Calculated properties

Crystal, Case, Theory, Remark, Energy of the heaped or upright form less the flat-lying form [eV]
"a 4-atom Sb cluster on Si(111), with one CH3 on each top Si atom", unreacted with the surface, HSE06+D3(BJ)//r2SCAN+rVV10, the same calculation in r2SCAN+rVV10 missed its lab check, -1.71